Calculated properties

Task: estimate the PET-OMAD-S (machine-learned potential) result for aluminum nitride (+2% axial strain in the [0001] direction).
Answer: strain energy 4.202 meV atom⁻¹ and uniaxial tensile stress (negative in compression) 6.479 GPa